crystal  system  method  remark  stiffness coefficient C44 [GPa]  stiffness coefficient C55 [GPa]  stiffness coefficient C66 [GPa]
vacancy-compensated Sc-doped Pca2₁ Hf$_{0.5}$Zr$_{0.5}$O$_{2}$, Sc on 6.25% of cation sites and vacancies on 1.56% of O sites  (111) film at +1% biaxial strain, one quasi-random Hf15Zr15Sc2O63 cell, single domain, axis 1 the long one and 3 along the polarization as counted from fluorite  LDA  not checked against measurements  81  82  118
polar orthorhombic (Pca21) HfO2 with Ca on 6.25% of the cation sites and compensating vacancies on 3.12% of the O sites  stress-free, one quasi-random Hf30Ca2O62 cell, single domain, axis 1 the long one and 3 along the polarization as counted from fluorite  r2SCAN+rVV10  not checked against measurements  89  82  116